Computed values

At the r2SCAN meta-GGA level, an As interstitial (As_i) in sphalerite (SZn) (remark: the guest may have taken a host atom's site) shows a Bader charge of the As atom (defect charge +3) of 0.87 e.